Relaxed structures from a DFT study of a Ga vacancy near the interface of Al2O3 on In0.5Ga0.5As(110)

They can include metastable forms and reference structures, such as a clean host or a free molecule. Learned potentials proposed many of the starting structures, and made any amorphous part.

A periodic cell (Al60As54Ga29H4In24O90, charge -3), relaxed in r2SCAN:
261
Lattice="11.849 0 0 0 12.4576 0 0.4713 -0.3127 30.4117" pbc="T T T"
As 1.65 4.098 0.155
As 1.624 8.21 0.194
As 7.378 8.25 0.164
As 1.629 12.4 0.316
As 7.816 4.133 0.418
Ga 3.089 6.167 0.494
Ga 9.086 1.887 0.617
Ga 8.913 6.435 0.636
Ga 8.954 10.027 0.699
Ga 2.745 10.271 0.816
As 7.735 12.272 0.795
Ga 2.751 2.059 0.863
H 8.532 12.287 2.082
In 0.225 4.112 2.369
In 0.273 8.209 2.449
In 6.115 4.155 2.494
As 10.434 6.186 2.55
In 6.072 8.199 2.46
In 0.173 12.343 2.508
As 10.479 2.015 2.62
As 4.451 2.104 2.617
As 4.432 6.158 2.583
As 4.41 10.242 2.609
As 10.439 10.232 2.636
In 5.846 12.388 2.708
As 1.681 4.113 4.59
As 7.65 4.098 4.62
Ga 9.03 6.178 4.636
As 1.723 8.216 4.637
As 7.62 8.232 4.593
As 1.716 12.391 4.642
Ga 3.057 2.048 4.703
Ga 8.995 2.011 4.655
Ga 3.117 6.152 4.671
Ga 3.064 10.3 4.703
Ga 8.988 10.304 4.668
As 7.592 12.392 4.689
In 11.951 -0.053 6.727
As 10.336 2.014 6.73
In 6.047 4.095 6.73
In 11.942 4.094 6.697
As 4.433 6.16 6.741
As 10.344 6.173 6.721
In 6.038 8.235 6.715
In 11.941 8.252 6.709
As 4.442 10.32 6.736
As 10.336 10.333 6.727
In 6.027 -0.047 6.82
As 4.421 2.03 6.762
As 1.677 -0.049 8.81
Ga 3.034 2.036 8.85
Ga 8.974 2.022 8.841
As 1.656 4.104 8.799
As 7.61 4.102 8.824
Ga 3.03 6.183 8.8
Ga 8.979 6.185 8.822
As 1.667 8.264 8.794
As 7.61 8.255 8.802
Ga 3.053 10.332 8.803
Ga 8.975 10.34 8.828
As 7.597 -0.044 8.9
As 4.384 6.191 10.842
As 4.432 10.337 10.829
In 11.926 -0.056 10.92
As 4.377 2.033 10.922
As 10.306 2.02 10.911
In 5.982 4.109 10.92
In 11.899 4.096 10.91
As 10.332 6.197 10.884
In 6.014 8.249 10.918
In 11.933 8.294 10.923
As 10.293 10.345 10.89
In 5.998 -0.024 11.037
Ga 2.985 6.212 12.896
Ga 3.107 10.35 12.925
As 1.674 -0.075 12.987
Ga 3.012 2.024 13.037
Ga 8.9 2.028 13.011
As 1.661 4.111 12.965
As 7.556 4.131 13.001
Ga 8.931 6.211 12.97
As 1.652 8.313 13.003
As 7.566 8.268 13.001
Ga 8.958 10.378 13.029
As 7.524 -0.012 13.15
As 4.584 10.43 14.899
In 11.687 12.23 14.913
As 10.369 2.016 14.984
As 4.291 6.179 14.95
As 10.372 6.23 14.974
In 11.728 8.506 15.034
As 4.38 2.004 15.122
In 5.907 4.108 15.102
In 11.906 4.109 15.056
In 5.957 8.207 15.142
As 9.944 10.356 15.214
In 6.225 0.059 15.574
Ga 2.541 6.465 16.672
Ga 2.981 10.316 16.722
As 1.564 -0.086 16.897
As 7.854 3.934 16.885
Ga 8.807 6.134 16.889
Ga 2.745 2.026 16.984
As 1.348 8.491 17.145
As 7.511 8.098 17.184
Ga 9.319 1.875 17.256
As 1.423 4.245 17.315
As 7.593 0.283 17.795
H 3.917 10.446 17.994
H 7.121 4.046 18.203
O 3.528 6.613 18.315
O 10.656 2.715 18.407
O 10.641 9.772 18.378
O 9.93 5.467 18.83
O 3.41 1.434 18.856
Al 11.218 4.305 18.952
O 10.506 0.359 19.072
O 4.987 4.045 19.108
Al 11.037 11.228 19.159
Al 2.107 0.121 19.257
Al 3.788 5.266 19.382
Al 3.851 7.834 19.545
Al 7.071 8.417 19.557
O 5.137 9.009 19.578
Al 9.772 9.032 19.647
O 8.114 9.822 19.669
O 0.857 11.2 19.754
Al 11.157 1.729 19.897
O 8.773 7.611 19.861
Al 4.037 2.655 19.956
O 6.326 11.43 20.106
O 1.116 1.368 20.218
O 2.804 4.049 20.225
Al 9.014 5.989 20.22
O 3.249 11.293 20.294
Al 6.245 4.025 20.367
O 2.321 8.392 20.373
Al 4.877 10.572 20.357
Al 6.401 0.659 20.479
O 5.923 2.33 20.537
O 7.358 5.37 20.544
O 0.829 5.76 20.49
O 4.513 6.485 20.5
Al 1.929 10.133 20.564
O 11.015 3.575 20.664
Al 8.175 11.149 20.737
O 11.225 8.415 20.846
O 10.093 10.718 20.802
Al 0.843 7.417 20.961
O 8.087 0.487 21.067
O 6.707 7.941 21.368
Al 1.703 4.61 21.483
O 3.558 2.081 21.625
Al 5.947 6.329 21.566
O 10.698 1.201 21.684
Al 1.865 1.765 21.742
O 9.866 5.898 21.845
O 5.447 4.52 21.894
O 5.379 0.395 21.966
Al 11.147 9.918 21.996
O 4.995 10.156 22.144
Al 9.024 1.387 22.181
Al 10.294 4.176 22.17
O 1.177 9.95 22.161
O 7.798 10.451 22.402
O 1.187 3.18 22.505
Al 6.491 9.233 22.53
O 8.808 3.137 22.562
O 2.651 5.418 22.744
Al 4.924 1.964 22.829
O 0.622 7.111 22.787
O 1.44 0.477 22.914
Al 10.658 7.178 22.924
Al 11.498 0.403 23.026
O 5.219 6.6 23.155
Al 4.85 11.65 23.163
Al 4.356 5.021 23.306
O 10.42 8.885 23.269
O 11.057 11.239 23.333
O 8.958 0.441 23.691
O 11.181 4.345 23.683
Al 1.969 9.66 23.703
O 6.53 2.007 23.823
Al 2.002 6.617 23.922
O 2.928 8.196 23.864
Al 7.996 11.374 23.912
Al 7.687 3.334 24.044
O 4.335 3.394 23.983
O 4.171 0.744 24.056
O 3.179 10.945 24.101
O 6.184 8.727 24.184
O 6.304 11.716 24.203
Al 0.522 2.959 24.257
Al 2.431 0.489 24.407
O 11.229 1.533 24.354
Al 4.57 7.647 24.396
O 6.991 4.76 24.63
O 10.163 6.671 24.567
Al 10.745 10.05 24.63
O 2.11 2.175 24.918
O 3.649 6.023 24.913
O 0.729 9.691 24.937
O 8.891 10.318 24.994
Al 6.12 0.778 25.159
Al 9.564 1.284 25.186
Al 11.278 5.316 25.203
O 8.886 2.931 25.315
O 0.953 6.373 25.402
Al 3.731 2.749 25.488
O 12.141 3.819 25.818
O 7.761 0.534 25.949
Al 6.593 8.497 25.893
Al 3.326 10.966 25.936
O 2.115 -0.205 26.017
O 7.569 6.999 26.057
Al 9.325 7.008 26.099
O 4.867 8.146 26.134
O 5.05 1.76 26.28
Al 6.898 5.301 26.262
O 4.918 11.309 26.329
O 10.803 10.294 26.422
Al 3.834 5.579 26.626
O 3.047 3.949 26.688
O 10.253 5.631 26.726
O 2.545 9.664 26.837
Al 0.692 9.913 26.779
Al 9.001 10.079 26.796
O 10.137 1.411 26.85
O 7.171 9.779 26.958
Al 9.029 3.027 27.121
O 5.426 5.405 27.075
Al 1.23 6.785 27.135
Al 1.373 3.644 27.198
O 9.486 8.335 27.256
O 2.948 6.924 27.444
O 7.782 4.291 27.454
Al 3.784 8.534 27.52
O 12.189 8.239 27.588
Al 7.93 0.333 27.7
Al 5.767 10.68 27.709
Al 1.806 0.32 27.755
O 0.983 1.965 27.793
O 0.792 5.231 27.938
O 0.552 11.455 27.945
Al 4.99 1.189 28.031
O 9.09 11.467 27.968
Al 11.126 1.842 28.221
O 6.298 -0.149 28.269
O 3.417 0.567 28.26
O 8.089 1.976 28.265
O 10.436 3.488 28.3
Al 10.9 5.185 28.314
O 4.776 9.514 28.538
Al 10.689 8.223 28.596
Al 10.758 11.464 28.735
Al 6.988 3.309 28.814
O 5.467 2.56 28.959
O 10.537 6.572 29.33
O 10.729 0.689 29.476
O 10.601 9.795 29.457
H 4.629 5.86 29.756

A periodic cell (Al60As54Ga29H4In24O90, charge -2, net moment 1 μB), relaxed in r2SCAN:
261
Lattice="11.849 0 0 0 12.4576 0 0.4713 -0.3127 30.4117" pbc="T T T"
As 1.613 4.22 0.215
As 1.58 8.35 0.22
As 7.317 8.425 0.184
As 1.615 0.102 0.319
As 7.578 4.391 0.453
Ga 3.034 6.306 0.543
Ga 8.802 6.57 0.636
As 7.808 0.057 0.714
Ga 9.082 2.354 0.665
Ga 8.893 10.196 0.681
Ga 2.744 2.201 0.931
Ga 2.675 10.414 0.889
H 8.69 0.161 1.941
In 0.182 4.259 2.43
In 0.084 0.08 2.474
In 0.2 8.348 2.461
In 6.019 8.346 2.48
In 5.929 0.039 2.576
In 5.994 4.321 2.565
As 10.358 6.323 2.556
As 4.38 10.407 2.646
As 10.397 10.39 2.629
As 4.449 2.191 2.673
As 10.416 2.21 2.746
As 4.35 6.334 2.654
As 1.66 0.082 4.628
As 1.673 4.261 4.633
As 7.594 8.382 4.617
As 7.58 0.078 4.653
Ga 3.029 2.173 4.724
Ga 8.971 2.159 4.74
As 7.605 4.242 4.659
Ga 3.062 6.323 4.729
Ga 8.984 6.318 4.657
As 1.663 8.373 4.666
Ga 3.018 10.454 4.718
Ga 8.966 10.456 4.666
In 6.005 0.077 6.743
In 11.924 0.087 6.72
In 11.92 4.232 6.713
In 6.033 8.376 6.742
In 11.904 8.383 6.739
As 4.407 2.162 6.789
As 10.315 2.158 6.816
In 6.024 4.238 6.769
As 4.419 6.31 6.788
As 10.311 6.302 6.761
As 4.414 10.447 6.755
As 10.315 10.468 6.751
As 1.68 0.075 8.801
As 7.587 0.077 8.829
As 1.656 4.25 8.814
Ga 3.037 6.323 8.833
As 1.637 8.38 8.84
Ga 3.031 10.435 8.805
Ga 8.962 10.464 8.833
Ga 3.018 2.18 8.852
Ga 8.957 2.155 8.884
As 7.582 4.232 8.896
Ga 8.976 6.296 8.87
As 7.609 8.373 8.859
As 4.404 10.408 10.848
In 5.922 0.087 10.855
In 11.944 0.069 10.89
As 10.335 2.147 10.936
As 4.381 2.184 10.932
In 11.941 4.209 10.927
As 4.363 6.33 10.911
As 10.322 10.454 10.904
In 5.99 4.261 11.009
As 10.336 6.29 10.963
In 6.03 8.355 10.975
In 11.941 8.379 10.982
As 1.792 0.003 12.909
As 7.525 0.161 12.89
Ga 3.087 10.326 12.936
Ga 8.849 10.544 12.896
Ga 8.955 2.174 12.999
As 1.72 4.187 12.989
Ga 2.967 6.324 12.957
Ga 3.119 2.107 13.077
As 7.571 4.246 13.128
Ga 8.967 6.313 13.059
As 7.595 8.377 13.099
As 1.516 8.399 13.177
In 11.86 0.079 14.778
As 4.62 10.397 14.874
As 10.433 2.215 14.991
As 4.357 6.236 14.954
In 11.999 4.279 15.071
As 9.972 10.752 15.063
In 6.326 -0.03 15.219
As 4.498 2.001 15.21
As 10.321 6.318 15.169
In 5.988 4.146 15.299
In 6.079 8.233 15.306
In 11.6 8.645 15.398
Ga 2.623 6.496 16.671
Ga 3.084 10.465 16.732
As 8.442 11.76 16.781
As 1.543 -0.043 16.909
Ga 2.785 2.038 17.023
As 7.983 3.428 17.098
Ga 8.913 5.733 17.134
As 1.52 8.596 17.239
Ga 9.736 1.542 17.335
As 1.51 4.293 17.309
As 6.837 6.958 17.49
H 4.077 10.691 17.956
O 10.579 9.809 18.261
O 10.963 2.709 18.445
O 3.493 6.587 18.365
H 7.334 3.635 18.477
O 3.413 1.396 18.875
O 9.977 5.394 18.885
O 10.457 0.403 19.009
O 4.982 3.984 19.098
Al 11.389 4.342 19.099
Al 11.023 11.233 19.097
Al 2.124 0.081 19.277
Al 3.798 5.21 19.38
Al 7.083 8.305 19.528
O 5.142 8.979 19.518
O 8.052 9.775 19.524
Al 3.881 7.774 19.6
Al 9.79 9.02 19.573
O 0.814 11.17 19.738
O 8.83 7.59 19.857
O 6.297 11.548 19.909
Al 11.216 1.729 19.96
Al 4.051 2.609 19.978
O 2.792 3.996 20.222
Al 4.885 10.578 20.217
O 3.213 11.227 20.228
O 1.142 1.299 20.27
Al 6.285 3.925 20.314
Al 9.021 5.959 20.258
O 5.968 2.204 20.353
O 0.721 5.617 20.415
O 2.329 8.293 20.397
O 4.532 6.406 20.517
Al 1.893 10.045 20.507
O 7.385 5.291 20.563
Al 6.36 0.59 20.732
O 10.972 3.504 20.742
O 11.312 8.438 20.678
O 10.06 10.655 20.703
Al 8.164 11.069 20.658
Al 0.82 7.317 20.898
O 8.094 0.415 21.042
O 6.708 7.853 21.322
Al 1.677 4.524 21.483
Al 5.974 6.216 21.559
O 10.701 1.086 21.667
O 3.586 2.051 21.661
Al 1.895 1.701 21.795
O 5.455 4.377 21.86
O 9.848 5.841 21.872
Al 11.168 9.857 21.918
O 5.299 0.328 22.048
O 5.022 10.135 22.01
O 1.192 9.906 22.129
Al 9.038 1.298 22.194
Al 10.224 4.106 22.23
O 7.78 10.386 22.303
O 1.17 3.111 22.523
Al 6.465 9.167 22.457
O 8.765 3.032 22.578
O 2.652 5.346 22.695
O 0.599 6.986 22.71
O 1.443 0.41 22.949
Al 11.497 0.325 23.043
Al 4.861 1.882 22.978
Al 10.656 7.074 22.972
O 5.247 6.476 23.142
O 10.432 8.796 23.158
Al 4.795 11.512 23.189
Al 4.356 4.92 23.288
O 11.037 11.152 23.261
O 8.943 0.345 23.684
O 11.144 4.285 23.711
Al 1.995 9.571 23.667
O 2.923 8.084 23.778
O 6.476 1.868 23.877
Al 1.994 6.524 23.895
Al 7.99 11.271 23.862
O 4.303 3.324 24.03
O 4.117 0.632 24.116
Al 7.623 3.2 24.084
O 6.15 8.661 24.103
O 3.258 10.781 24.089
O 6.301 11.589 24.146
Al 0.479 2.896 24.292
Al 4.557 7.547 24.348
O 11.196 1.454 24.36
Al 2.379 0.487 24.468
O 6.952 4.662 24.609
O 10.162 6.627 24.599
Al 10.747 9.95 24.565
O 2.088 2.155 24.944
O 3.624 5.935 24.88
O 0.719 9.575 24.863
O 8.893 10.187 24.908
Al 9.496 1.18 25.227
Al 11.258 5.248 25.244
Al 6.032 0.55 25.267
O 8.846 2.839 25.325
O 0.942 6.298 25.374
Al 3.717 2.709 25.569
O 12.109 3.753 25.842
Al 6.587 8.427 25.819
Al 3.373 10.94 25.927
O 7.746 0.41 25.964
O 7.554 6.929 26.01
O 2.104 12.168 26.006
Al 9.304 6.946 26.126
O 4.872 8.05 26.068
Al 6.88 5.228 26.237
O 5.032 1.711 26.314
O 4.983 11.402 26.255
O 10.811 10.236 26.352
Al 3.81 5.519 26.611
O 3.006 3.906 26.725
O 10.232 5.573 26.747
O 2.588 9.573 26.715
Al 0.721 9.811 26.711
Al 8.994 10.014 26.735
O 10.086 1.351 26.879
O 7.157 9.729 26.853
O 5.403 5.323 27.043
Al 9.018 2.97 27.141
Al 1.216 6.714 27.12
Al 1.329 3.572 27.239
O 9.472 8.29 27.244
O 7.772 4.25 27.441
O 2.936 6.868 27.417
O 12.175 8.167 27.548
Al 3.794 8.464 27.452
Al 5.803 10.661 27.644
Al 7.979 0.284 27.74
Al 1.785 0.207 27.822
O 0.975 1.885 27.796
O 0.76 5.185 27.94
O 0.657 11.229 27.899
O 9.096 11.364 27.914
Al 4.987 1.125 28.068
O 3.437 0.42 28.214
O 6.32 -0.2 28.27
Al 11.105 1.737 28.282
O 8.045 1.952 28.279
O 10.435 3.425 28.294
Al 10.869 5.128 28.349
O 4.778 9.499 28.404
Al 10.682 8.172 28.593
Al 10.822 11.309 28.616
Al 6.942 3.294 28.816
O 5.43 2.512 28.986
O 10.938 0.416 29.341
O 10.488 6.537 29.334
O 10.592 9.72 29.449
H 4.591 5.996 29.819

A periodic cell (Al60As54Ga29H4In24O90, charge -2, net moment 1 μB), relaxed in r2SCAN:
261
Lattice="11.849 0 0 0 12.4576 0 0.4713 -0.3127 30.4117" pbc="T T T"
As 1.627 4.201 0.204
As 1.603 8.338 0.21
As 7.327 8.417 0.181
As 1.628 0.083 0.317
As 7.599 4.383 0.45
Ga 3.049 6.287 0.532
Ga 8.812 6.566 0.639
As 7.814 0.048 0.729
Ga 9.097 2.336 0.668
Ga 8.899 10.191 0.685
Ga 2.759 2.182 0.923
Ga 2.698 10.4 0.884
H 8.7 0.149 1.954
In 0.195 4.236 2.421
In 0.217 8.332 2.449
In 0.102 0.058 2.475
As 10.378 6.306 2.547
In 6.033 8.326 2.477
In 5.944 0.022 2.601
In 6.012 4.3 2.557
As 4.367 6.311 2.641
As 4.398 10.389 2.648
As 10.411 10.371 2.623
As 4.464 2.173 2.665
As 10.433 2.186 2.749
As 1.678 0.055 4.627
As 1.687 4.233 4.623
As 7.632 4.214 4.641
As 7.611 8.354 4.609
As 7.596 0.052 4.68
Ga 3.046 2.147 4.717
Ga 8.994 2.129 4.75
Ga 3.076 6.295 4.714
Ga 9.008 6.293 4.65
As 1.684 8.35 4.651
Ga 3.038 10.431 4.72
Ga 8.984 10.429 4.662
In 11.947 0.051 6.722
In 6.047 4.203 6.741
In 11.943 4.195 6.71
In 6.043 8.343 6.729
In 11.928 8.357 6.723
As 10.331 10.437 6.74
In 6.03 0.05 6.784
As 4.427 2.131 6.778
As 10.34 2.12 6.829
As 4.437 6.272 6.767
As 10.34 6.272 6.75
As 4.436 10.421 6.759
As 1.698 0.036 8.809
Ga 3.049 2.126 8.845
As 1.677 4.198 8.813
Ga 3.053 6.276 8.81
As 1.675 8.346 8.814
As 7.621 8.34 8.836
Ga 3.064 10.41 8.819
Ga 8.973 10.431 8.817
As 7.604 0.047 8.885
Ga 8.988 2.112 8.906
As 7.622 4.191 8.85
Ga 8.993 6.272 8.851
In 11.955 0.013 10.898
As 4.407 2.113 10.928
In 6.016 4.19 10.933
In 11.923 4.18 10.901
As 4.405 6.267 10.866
As 10.348 6.271 10.944
In 11.953 8.368 10.928
As 4.465 10.387 10.857
As 10.32 10.419 10.874
In 6.01 0.046 10.985
As 10.343 2.097 10.984
In 6.054 8.306 10.959
As 1.754 -0.046 12.948
Ga 2.989 6.299 12.883
Ga 3.171 10.364 12.947
Ga 3.026 2.087 12.998
As 1.692 4.181 12.959
As 7.581 4.181 13.049
Ga 8.973 6.243 13.042
As 1.635 8.378 13.049
Ga 9.034 10.417 13
As 7.608 0.041 13.066
Ga 8.953 2.096 13.066
As 7.636 8.319 13.062
In 11.8 12.244 14.832
As 4.318 6.346 14.909
As 10.499 2.043 15.045
In 5.817 4.231 15.039
As 4.689 10.472 14.953
As 4.338 2.102 15.113
In 12.011 4.157 15.076
As 10.4 6.23 15.109
In 11.765 8.564 15.145
As 9.991 10.442 15.197
In 6.22 0.221 15.316
In 6.135 8.275 15.252
Ga 2.617 6.504 16.671
Ga 3.093 10.414 16.77
As 1.576 -0.061 16.92
As 7.591 3.675 16.945
Ga 2.75 2.057 17.023
Ga 9.003 5.882 17.103
As 1.478 8.571 17.197
As 1.503 4.301 17.325
Ga 9.906 1.561 17.414
As 6.893 7.022 17.453
As 7.48 1.269 17.559
H 4.066 10.631 18.014
H 6.774 4.147 18.108
O 3.524 6.575 18.349
O 10.572 9.823 18.254
O 10.927 2.768 18.5
O 10.549 0.411 18.925
O 3.419 1.407 18.889
O 9.958 5.409 18.87
Al 11.407 4.404 19.138
Al 11.054 11.222 19.085
O 4.968 3.987 19.167
Al 2.137 0.084 19.283
Al 3.778 5.217 19.402
Al 7.087 8.329 19.528
O 5.157 8.971 19.52
O 8.062 9.8 19.49
Al 3.876 7.783 19.574
Al 9.787 9.037 19.561
O 0.824 11.175 19.758
O 8.826 7.608 19.87
O 6.304 11.515 19.931
Al 11.229 1.749 19.983
Al 4.027 2.617 20.008
O 2.765 4.008 20.244
Al 4.883 10.568 20.232
O 1.142 1.312 20.276
Al 9.003 5.972 20.256
O 3.22 11.235 20.253
Al 6.248 3.955 20.407
O 0.705 5.634 20.409
O 2.323 8.305 20.377
O 5.942 2.256 20.511
O 4.508 6.429 20.527
Al 1.902 10.055 20.526
O 7.373 5.3 20.554
Al 6.362 0.607 20.669
O 11.303 8.454 20.674
O 10.061 10.682 20.694
Al 8.147 11.072 20.659
O 10.996 3.533 20.77
Al 0.812 7.339 20.895
O 8.088 0.415 21.039
O 6.712 7.87 21.328
Al 1.654 4.539 21.505
O 10.681 1.089 21.649
Al 5.943 6.26 21.578
O 3.566 2.054 21.678
Al 1.881 1.709 21.81
O 5.447 4.449 21.912
O 9.836 5.853 21.869
Al 11.158 9.872 21.915
O 5.302 0.318 22.014
O 5.011 10.121 22.022
O 1.186 9.902 22.136
Al 9.015 1.308 22.191
Al 10.213 4.123 22.244
O 7.783 10.381 22.305
O 1.16 3.119 22.539
Al 6.463 9.174 22.475
O 8.757 3.046 22.578
O 2.638 5.361 22.712
O 0.59 6.995 22.705
Al 11.479 0.337 23.041
O 1.427 0.413 22.952
Al 4.877 1.879 22.951
Al 10.646 7.087 22.973
O 5.22 6.527 23.158
O 10.425 8.809 23.157
Al 4.796 11.524 23.173
Al 4.347 4.952 23.328
O 11.029 11.162 23.26
O 8.942 0.353 23.68
O 11.138 4.3 23.719
Al 1.985 9.588 23.678
O 2.907 8.101 23.8
O 6.479 1.873 23.869
Al 1.981 6.542 23.904
Al 7.987 11.278 23.859
O 4.306 3.331 24.023
O 4.124 0.639 24.1
Al 7.611 3.213 24.088
O 6.15 8.683 24.125
O 3.248 10.8 24.089
O 6.299 11.598 24.137
Al 0.476 2.903 24.3
O 11.182 1.471 24.352
Al 4.542 7.581 24.372
Al 2.385 0.485 24.461
O 6.938 4.675 24.614
O 10.156 6.639 24.601
Al 10.739 9.962 24.567
O 2.087 2.155 24.939
O 3.62 5.948 24.895
O 0.709 9.589 24.869
O 8.888 10.198 24.912
Al 9.485 1.191 25.225
Al 6.026 0.555 25.259
O 8.838 2.85 25.324
Al 11.256 5.26 25.25
O 0.934 6.315 25.38
Al 3.715 2.714 25.557
O 12.113 3.765 25.846
Al 6.585 8.438 25.836
Al 3.373 10.948 25.93
O 7.743 0.419 25.96
O 7.551 6.939 26.017
O 2.107 12.179 26.007
Al 9.301 6.957 26.13
O 4.867 8.07 26.088
Al 6.876 5.239 26.244
O 5.028 1.717 26.307
O 4.985 11.408 26.252
O 10.805 10.249 26.355
Al 3.807 5.526 26.626
O 3.007 3.91 26.723
O 10.23 5.584 26.749
O 2.583 9.584 26.719
Al 0.714 9.824 26.715
Al 8.991 10.026 26.74
O 10.085 1.363 26.874
O 7.155 9.741 26.867
Al 9.017 2.98 27.141
O 5.402 5.34 27.054
Al 1.212 6.726 27.128
Al 1.332 3.581 27.246
O 9.469 8.301 27.246
O 7.772 4.26 27.442
O 2.932 6.879 27.424
Al 3.785 8.479 27.471
O 12.171 8.18 27.55
Al 7.974 0.294 27.737
Al 5.799 10.674 27.651
Al 1.786 0.217 27.82
O 0.974 1.893 27.793
O 0.76 5.194 27.943
O 0.652 11.244 27.898
O 9.093 11.378 27.918
Al 4.986 1.14 28.064
O 3.437 0.433 28.212
O 6.316 -0.185 28.269
Al 11.104 1.746 28.276
O 8.046 1.96 28.277
O 10.435 3.434 28.291
Al 10.869 5.136 28.351
O 4.769 9.52 28.417
Al 10.678 8.181 28.595
Al 10.819 11.322 28.619
Al 6.945 3.303 28.819
O 5.431 2.527 28.98
O 10.936 0.43 29.341
O 10.493 6.545 29.334
O 10.593 9.731 29.448
H 4.601 5.976 29.803
